DFT results

harmonic transition-state theory on RPBE//rev-vdW-DF2 predicts that surface dissociation of adsorbed B2 to 2 adsorbed B atoms on the silicon-terminated (111) facet of NiSi$_2$ has a log10 of the forward rate constant in s⁻¹ at 200 °C of -2.9, a log10 of the forward rate constant in s⁻¹ at 300 °C of -0.1, a log10 of the forward rate constant in s⁻¹ at 400 °C of 1.8 and a log10 of the site-normalized backward rate constant in s⁻¹ at unit coverages, 300 °C of 8.6.
DD-RSH-CAM predicts that boron replacing beryllium (B$_{Be}$) in wurtzite BeO (P6$_3$mc) (remark: this method missed its lab check) has a highest stable charge state of 1 e and a minimum stable charge state of -1 e.
DFT (LDA) gives a coherent, periodic (111) multilayer of perovskite-phase SrTiO$_3$ and SrSnO$_3$ (2 and 2 cation planes in turn, stress-free, space group Pc, pseudocubic axes a ≤ b ≤ c, single domain at 0 K and fixed strain) (remark: the same calculation in r2SCAN+rVV10 missed its lab check; omits the quantum motion that keeps real SrTiO3 non-polar) a mean static relative permittivity of 47.2, an out-of-plane static dielectric constant of 31.7, a static dielectric constant along a of 45.7, a static κ along the b axis of 47.9 and a static k value in the c direction of 47.9.
r2SCAN-D4//ωB97X-D3(BJ) predicts that the gas-phase bond fission of MoH$_2$F$_3$ yielding MoH$_2$F$_2$ + F (remark: not checked against measurements; a ground state's spin is unsure) has a bond dissociation energy at 0 K of 4.50 eV.
DFT-r2SCAN gives a Zn atom (bonded to 4 O; to 3 O without the defect; 2.69 Å from the defect) at interstitial H (charge +1; as a hydroxyl; nearest metals Ga at 2.5 Å, Zn at 2.5 Å, Zn at 2.7 Å, Ga at 2.7 Å and Ga at 2.8 Å) in a-InGaZnO$_4$ (remark: such values missed their lab check; a learned potential made the glass; includes a lasting rearrangement of the glass) a QCC C_Q for Zn-67 of 41.8 MHz and a η (EFG) of 0.46.
CCSD(T)//ωB97X-D3(BJ) predicts that the gas-phase dissociative electron attachment e⁻ + ZnS → Zn + S⁻ (remark: not checked against measurements) has a thermodynamic threshold (T = 0 K) of -0.61 eV.
LAK on r2SCAN geometries gives a hydroxyl's O at interstitial H (charge -1; with two electrons trapped on metals) in a-InGaZnO (In:Ga:Zn = 3:1:2) (remark: such values missed their lab check; a learned potential made the glass; most sites may ionize in a larger cell; some sites aren't minima in HSE06; some sites include a lasting rearrangement of the glass; most sites are probably less stable than at charge +1) a ¹⁷O C_Q magnitude (mean of 20 sites) of 5.93 MHz, a minimum absolute nuclear quadrupole coupling constant C_Q of oxygen-17 among 20 sites of 4.59 MHz, a maximum magnitude of the ¹⁷O quadrupolar coupling constant C_Q over 20 sites of 7.52 MHz, a variability (1 SD) in the magnitude of the ¹⁷O QCC (C_Q) across 20 sites of 0.66 MHz, an unsigned ¹⁷O QCC (C_Q), avg. of the 6 O(2 In, 1 Zn) sites of 5.92 MHz and an unsigned ¹⁷O QCC (C_Q), avg. of the 3 O(1 In, 1 Ga) sites of 6.95 MHz.
HSE06+rVV10 on r2SCAN+rVV10 geometries predicts that single Co atom on freestanding pristine monolayer 1T-ZrS$_2$ (remark: not checked against measurements; assumes that the spin changes freely) has a permeation barrier across the sheet, referenced to the landing site of 2.40 eV.
r2SCAN-D4//ωB97X-D3(BJ) gives the electron-attachment-induced fragmentation of vapor-phase SnHF$_2$ into SnF$_2$⁻ and neutral H (remark: not checked against measurements) a thermodynamic threshold (T = 0 K) of -0.22 eV.
r2SCAN+rVV10 predicts that an antipolar o-ZrO$_2$ (010) film (Pbca, freestanding, 6 cation layers thick) (Miller indices referred to a 10.1 × 5.3 × 5.1 Å cell, NH substituted for O, 2 per 51 Å² surface cell on each side) (remark: the same calculation in HSE06 missed its lab check; sensitive to the arrangement of H; the k-mesh can miss a band edge) has an E$_{vac}$ − E$_{VBM}$(bulk) averaged over both surfaces of 7.45 eV.
CCSD(T) with measured sublimation enthalpies and rev-vdW-DF2's formation energy of the solid predicts that the reaction TaCp(CO)4(g) + 5/2 SiH2Cl2(g) → TaSi2(s) + 1/2 SiCl2(g) + 5/2 C2H2(g) + 4 CO(g) + 1/2 H2(g) + 4 HCl(g) has a change in enthalpy on reaction, ΔH, at 298 K of 8.89 eV.
HSE06 ΔSCF on r2SCAN geometries predicts that an In atom (with a share of the trapped electrons; neighbours O at 2.10, 2.15, 2.18 and 2.33 Å; nearest metal In at 3.04 Å; 5.82 Å from the defect) at interstitial H (charge -1; as a hydroxyl; nearest metals Ga at 2.4 Å, In at 2.6 Å, In at 2.7 Å, In at 2.8 Å and In at 3.2 Å) in a-InGaZnO (In:Ga:Zn = 4:1:1) (remark: not checked against measurements; a learned potential made the glass; metals trap two of the electrons, and in HSE06 such forms are almost never as stable as charge +1; includes a lasting rearrangement of the glass; without the cell's charged background, about 0.2 eV higher per unit of positive charge) has an E$_B$(In 3d) − ⟨E$_B$(In 3d, defect-free film)⟩ of -0.49 eV.